Simulation summary

1. baddeleyite-type HfO2, N at the O position complexed with Ti at the Hf position (N_O–Ti_Hf), charge +2, spin 1/2, on the O site with 3 Hf at a mean 2.08 Å, about C1 symmetry, nucleus: Hf with 7 O at 2.06 to 2.26 Å, 3.1 Å from the atom with the most spin: HSE (remark: hardly checked against measurements for such a metal; the isotropic part lacks core polarization) principal component of A(¹⁷⁷Hf) with the smallest absolute value 17.0 MHz, hafnium-177 hyperfine interaction tensor eigenvalue with the middle absolute value 17.2 MHz, ¹⁷⁷Hf principal hyperfine coupling constant (largest in magnitude) 22.2 MHz